Calculated properties

[MACE-MPA-0 (machine-learned potential)] FeGaMn2 (No. 123): ΔH_f = -0.08 eV atom⁻¹
[DFT-PBEsol] InLa2Pd4Pt2 (No. 12): ΔH_f = -0.76 eV atom⁻¹
[DFT-r2SCAN] Al4PtRh3 (No. 229): ΔH_f = -1.11 eV atom⁻¹
[DFT-PBEsol] Ru2Ta3 (No. 166): ΔH_f = 0.19 eV atom⁻¹
[GAM] Ba2GaTe4 (No. 11) (remark: doubtful: it includes the strain energy of another functional's geometry): ΔH_f = -0.93 eV atom⁻¹
[DFT (LDA)] CaO8P2Pb (No. 15) (remark: doubtful: it includes the strain energy of another functional's geometry): ΔH_f = -2.47 eV atom⁻¹
[SCAN] ordered In0.8Al0.2Sb0.4As0.6 (No. 160) (remark: doubtful: it includes the strain energy of another functional's geometry): ΔH_f = -0.26 eV atom⁻¹
[r²SCAN+rVV10] Al6Ni5 (No. 71): ΔH_f = -0.63 eV atom⁻¹